With ωB97X-D3(BJ), we obtain for gaseous W(O)Et4⁻ (doublet, anion of: tetraethyloxotungsten) a lowest Hirshfeld spin population on one ethyl ligand of 0.03 and a highest Hirshfeld spin population on one ethyl ligand of 0.04.